Calculated properties

r2SCAN predicts that an O vacancy (charge +1; the missing O was bonded to 3 In and 1 Zn; nearest metals Zn at 1.8 Å, In at 2.1 Å, In at 2.1 Å, In at 2.9 Å and In at 3.1 Å) in amorphous In-Zn oxide (In:Zn = 1:1) (remark: not checked against measurements; a learned potential made the glass; it may ionize in a larger cell; this form is never the stable one in HSE06) has an In, Ga and H hyperfine-induced ESR width (SD of the full spectrum about its centre) of 152.9 mT, a standard deviation of the full EPR spectrum due to In, Ga and H hyperfine splittings excluding the largest-contributing nucleus of 13.5 mT and a fractional spin participation ratio in a supercell of approximately 160 atoms of 0.084.

transition-state theory on rev-vdW-DF2//r2SCAN+rVV10 predicts that methoxytrimethylsilane adsorbed on bare TiN(100) (1.16 nm² cell) (remark: not checked against measurements) has an Arrhenius parameter E_a of molecular desorption at 250 °C of 0.73 eV, a decadic logarithm of the molecular desorption rate constant in s⁻¹ at 150 °C of 9.8, a decadic logarithm of the molecular desorption rate constant in s⁻¹ at 250 °C of 11.5 and a decadic logarithm of the molecular desorption rate constant in s⁻¹ at 350 °C of 12.6.

r2SCAN+rVV10 predicts that initially clean NiAl(110) after adsorption of 8.7 I atoms per nm² (0.92 nm² cell) (remark: a rebuilt layer, which a real surface needn't reach) has a mean Bader charge (added I bonded to 1 Al and 1 Ni) of -0.49 e, a mean I-Ni bond length (added I bonded to 1 Al and 1 Ni) of 2.520 Å and a mean I-Al bond length (added I bonded to 1 Al and 1 Ni) of 2.719 Å.

r2SCAN predicts that the coherent twin boundary on (111) in ZnS in F-43m (a rotation twin, under 2% compressive biaxial strain in the plane) (remark: not checked against measurements) has a planar fault energy of 3.1 mJ/m².

HSE06 (partly with r2SCAN force constants) + T-matrix and Boltzmann transport predicts that a Se-on-C substitution in 4H-SiC in P6_3mc (4H polytype, hexagonal (h) C site, neutral, 1e20 defects/cm³) (remark: the same calculation in r2SCAN missed its lab check; from a small supercell, whose images affect the defect strongly) has an average rate of phonon scattering by defects at 2 THz of 0.65 ns⁻¹, an average rate of phonon scattering by defects at 3 THz of 4.9 ns⁻¹, an average rate of phonon scattering by defects at 4 THz of 34 ns⁻¹, an average rate of phonon scattering by defects at 6 THz of 280 ns⁻¹, an average rate of phonon scattering by defects at 8 THz of 120 ns⁻¹ and an average rate of phonon scattering by defects at 12 THz of 120 ns⁻¹.

HISS + transition-state theory with a kT/h prefactor gives an AsGaIn≡As• centre near the interface of Al2O3 on As-terminated In0.5Ga0.5As(001) (1.4 Å into the In0.5Ga0.5As from interface 2, the lower As-terminated (001) face of In0.5Ga0.5As against Al2O3, total charge 0, reaction: among the atoms of As• + HCl, a step that breaks As-H and forms As-H) (remark: one path at one site in one model; a more direct path may be much lower; the dangling bond's spin starts on another atom; not checked against measurements) a log₁₀ of the forward reaction rate (s⁻¹) including zero-point energy at 125 °C of -7.9, a log₁₀ of the forward reaction rate (s⁻¹) including zero-point energy at 400 °C of 0.9, a base-10 logarithm of the reverse rate constant (s⁻¹) including zero-point energy at 125 °C of -8.2 and a base-10 logarithm of the reverse rate constant (s⁻¹) including zero-point energy at 400 °C of 0.6.

HSE06-D3(BJ)//r2SCAN+rVV10 predicts that the reaction Mg* + en(g) → Mg(en)* (en = ethylenediamine) at a top Mg atom (originally bonded to 5 Cl) on MgCl2(10-14) facet (1.56 nm² cell) (remark: not checked against measurements) has a ΔE of ligand uptake of -1.91 eV.

RPBE gives Al3Hf in I4/mmm (D022 structure) (remark: not checked against measurements) an energy of formation of a Schottky defect per formula unit in the dilute limit of 7.63 eV, an exchange antisite (A_B + B_A) formation energy, defects far apart of 2.93 eV, a formation energy of an Al Frenkel pair (isolated vacancy and interstitial) of 2.92 eV and a formation energy of an Hf Frenkel pair (isolated vacancy and interstitial) of 5.31 eV.

B2GP-PLYP-D3(BJ)//ωB97X-D3(BJ) gives dissociative electron attachment to gas-phase NI3 giving NI2⁻ (a weakly bound complex of fragments) + I (remark: not checked against measurements) a thermochemical threshold E_th(0 K) of -1.27 eV.

PBEsol ΔSCF on r2SCAN+rVV10 geometries predicts that a C atom (bonded to 3 H and Al, and to Ir of the surface) of intact adsorbed AlMeCl2 on adsorbate-free Ir(111) (coverage 0.98 per nm²) (remark: its lab check passed, but had no case like this) has a C 1s core-level binding energy relative to E_F (calibrated against one experimental peak) of 283.65 eV.

rev-vdW-DF2 gives the elementary step SiF2(CH3)2* + * → SiF2CH3* + CH3* on Mo(110) (remark: this method missed its lab check; DFT didn't follow the whole path) an intrinsic activation energy of the surface step, from the adsorbed reactant of 0.58 eV and an E_a,app (from the gas-phase reactant) of 0.13 eV.

CCSD(T)//PBE0-D3(BJ) gives the gas-phase reaction ZnMe(vinyl) → ZnHMe + C2H2 (remark: not checked against measurements) a reaction enthalpy at 298 K of 162.0 kJ/mol.

rev-vdW-DF2 predicts that the reaction Rh(acac)(CO)2* → Rh(CH3C(O)CHC(CH2)O)(CO)2* + H* on Rh(111) precovered with 5.7 NH per nm² (1.57 nm² cell, acac: acetylacetonate) (remark: this method missed its lab check on clean surfaces' barriers; the barrier may be too high, as the path starts above the reactants' lowest state) has an intrinsic activation energy of the surface step, from the adsorbed reactant of 0.72 eV, an E_a,app (from the gas-phase reactant) of -1.70 eV and a transition-state energy relative to that on the clean surface, both referenced to the gas phase of 1.22 eV.

r2SCAN+rVV10 gives one In atom on free-standing monolayer h-BN with a 21.8° tilt boundary of pentagons and heptagons, with N-N bonds (remark: not checked against measurements; from below, a trap on the path costs more to leave) a permeation barrier through the sheet from the upper side, relative to the adsorption site where the atom lands of 4.08 eV and an E_a for penetration of the sheet from below, from the landing site of 3.82 eV.

HSE06 predicts that extra H atom at an interstitial site near the amorphous HfO2/amorphous In2O3 interface (5.4 Å into the amorphous HfO2 from interface 2, bonded to 1 O at charge +1, bonded to 2 Hf at charge -1) (remark: one site in one model; one charge is only metastable; this method missed its lab check; includes rebonding) has an energy of the vertical 0 → +1 charge transition level measured from the valence band edge of amorphous In2O3 of 0.59 eV, a lattice relaxation energy following the vertical 0 → +1 transition of 4.99 eV and a ΔQ between the relaxed geometries of charge states +1 and 0 of 21.4 amu^½ Å.

HSE06 on r2SCAN geometries gives an O atom (bonded to 4 Zn; 3.12 Å from the defect) at interstitial H (charge -1; as H on metal; nearest metals Zn at 1.7 Å, Zn at 1.8 Å, Zn at 2.4 Å, Zn at 2.6 Å and Zn at 2.6 Å) in a-InGaZnO (In:Ga:Zn = 1:1:4) (remark: such values missed their lab check; a learned potential made the glass; usually not the lowest form at this charge) a C_Q (e²qQ/h) of ¹⁷O of -1.99 MHz.